Computed values

1. SnHfS$_{3}$ (No. 62), -1% [010] uniaxial strain: HSEsol computed bandgap energy 1.41 eV
2. Ge4S2SeTe (Pm), +3% biaxial strain in the (001) plane, other dimensions held: rev-vdW-DF2 hole eff. mass (directional harmonic avg.) 0.771 mₑ, E$_{strained}$ − E$_{unstrained}$ 10.68 meV/atom, average in-plane normal stress (+ tensile, − compressive) 2.298 GPa
3. Ba3GeSe4 (Pm-3m): PBEsol volume per atom 32.6 Å3/atom
4. GeBrI (No. 156): optB88-vdW volume per atom 33.5 Å3/atom
5. RuH$_{3}$ (No. 167), external pressure of 12 GPa: r²SCAN density of electronic states g(E) within roughly 0.2 eV on either side of the Fermi level 0.209 states/eV per atom, highest spin moment of any atom 0.002 Bohr magnetons
6. zinc silicon nitride (No. 160), (0001) biaxial strain, ε = -1.6%: PBE E$_{strained}$ − E$_{unstrained}$ 7.366 meV/atom, average in-plane normal stress (+ tensile, − compressive) -6.503 GPa
7. antifluorite dilithium telluride: PBE+D3 computed bandgap energy 2.83 eV
8. PbBi (No. 12), -0.5% [100] uniaxial strain: PBE d$_{max}$ from Pb to its first coordination shell 3.408 Å, average strain perpendicular to the loading direction 0.224 %
9. ordered Sn$_{0.25}$Ge$_{0.375}$Si$_{0.375}$ (No. 156): PBE G$_{Hill}$ 36.67 GPa, Hill Young's modulus E$_{H}$ 90.99 GPa, second-order elastic constant C$_{11}$ 107.2 GPa, second-order elastic constant C$_{12}$ 38.55 GPa, second-order elastic constant C$_{13}$ 24.50 GPa, second-order elastic constant C$_{33}$ 138.0 GPa
10. PbGe (No. 186): PBEsol volume per atom 31.3 Å3/atom
11. ordered Sc$_{0.5}$In$_{0.5}$N (No. 123), strained +1.12% in shear between [100] and [001]: HSE06 computed bandgap energy 1.67 eV
12. potassium aluminium molybdate (No. 164), (0001) biaxial strain, ε = -2.4%: PBE lattice strain perpendicular to the (0001) planes 2.364 %
13. Zn$_{2}$Ga$_{3}$AlO$_{8}$ (No. 166), (0001) biaxial strain, ε = +1.5%: MACE-MPA-0 (machine-learned potential) volume per atom 10.8 Å3/atom
14. GaAlS3 (Cc), +0.75% biaxial strain in the (001) plane: r²SCAN hole eff. mass (directional harmonic avg.) 1.454 mₑ, E$_{strained}$ − E$_{unstrained}$ 0.369 meV/atom, average in-plane normal stress (+ tensile, − compressive) 0.502 GPa
15. Sr$_{2}$FeTeO$_{6}$ (No. 87): PBEsol (remark: doubtful) density of electronic states g(E) within roughly 0.2 eV on either side of the Fermi level 0.218 states/eV per atom, near-E$_{F}$ spin polarization -86.16 %
16. CdZnSSe (No. 156): PBEsol second-order elastic constant C$_{33}$ 111.2 GPa, second-order elastic constant C$_{44}$ 18.09 GPa, ν (Hill average) 0.345, aggregate compressional wave velocity V$_{P}$ 4.250 km/s, polycrystalline shear wave velocity 2.066 km/s, Debye temperature from elastic constants 241.0 K
17. Ga$_{3}$AlSbAs$_{3}$ (No. 8): PET-OMAD-S (machine-learned potential) volume per atom 24.1 Å3/atom
18. ordered Ta$_{0.8}$Nb$_{0.2}$C (No. 187): r²SCAN density of electronic states g(E) within roughly 0.2 eV on either side of the Fermi level 0.772 states/eV per atom, G$_{Hill}$ 132.9 GPa, Hill Young's modulus E$_{H}$ 347.3 GPa, second-order elastic constant C$_{11}$ 528.3 GPa, second-order elastic constant C$_{12}$ 175.5 GPa, second-order elastic constant C$_{13}$ 135.0 GPa
19. In$_{4}$Al$_{2}$B$_{2}$Sb$_{3}$As$_{5}$ (No. 1): PET-OMAD-S+D3(BJ) (machine-learned potential) polycrystalline shear wave velocity 2.240 km/s, Debye temperature from elastic constants 258.9 K
20. HgSiN$_{2}$ (No. 122), external pressure of 2.5 GPa: HSE06@PBE computed minimum direct band gap 2.381 eV
21. AgCuMn$_{2}$P$_{2}$ (No. 25): PBEsol net spin moment 0.00 μB/atom
22. O3-lithium cobalt dioxide: GW (G0W0@PBE) computed bandgap energy 1.88 eV
23. Hf$_{3}$TiAl$_{2}$C$_{2}$ (No. 156), (10$\bar{1}$0) biaxial strain, ε = -0.75%: r²SCAN density of electronic states g(E) within roughly 0.2 eV on either side of the Fermi level 0.300 states/eV per atom, E$_{strained}$ − E$_{unstrained}$ 1.928 meV/atom, average in-plane normal stress (+ tensile, − compressive) -2.600 GPa
24. D022 NbAl3 (I4/mmm), +3.6% uniaxial strain along [001]: PW91 density of electronic states g(E) within roughly 0.2 eV on either side of the Fermi level 0.149 states/eV per atom, E$_{strained}$ − E$_{unstrained}$ 15.62 meV/atom, uniaxial stress (tension positive) 8.442 GPa